DFT results

1. ZnNi3Fe2 (Pmmm, #47), neutral Zn antisite on the Ni site (ZnNi) (next to 8 Fe and 4 Ni), 36-atom cell: GGA-PBEsol N(E) within ~0.4 eV of EF 0.752 states/eV per atom, spin polarization near EF -33.84 %, total magnetic moment per cell 37.27 μ_B, highest spin magnetic moment among all atomic sites 2.472 μ_B
2. Al12ScMg16 (I-43m, #217), Mg-site Sn (SnMg) (16-fold site), 1 in 16: GGA-PBEsol N(E) within ~0.4 eV of EF 0.406 states/eV per atom
3. Ga2In2K (I4/mmm, #139), neutral Ga antisite on the In site (GaIn), 25-atom cell: GGA-PBEsol N(E) within ~0.4 eV of EF 0.312 states/eV per atom
4. WNbS3Se (P3m1, #156), neutral Se antisite on the S site (SeS) (site 1 of 3), 24-atom cell: LDA (remark: doubtful) N(E) within ~0.4 eV of EF 0.391 states/eV per atom